1. I transfer from adsorbed Al(N(CH3)2)2I to the Al-terminated Al3Ta(110) surface to leave adsorbed Al(N(CH3)2)2: rev-vdW-DF2 Al–I distance in the transition state, breaking bond 3.92 Å, modulus of the imaginary harmonic frequency of the transition structure on a rigid slab 19 cm-1, ΔE_ZPE‡ for the forward reaction -0.03 eV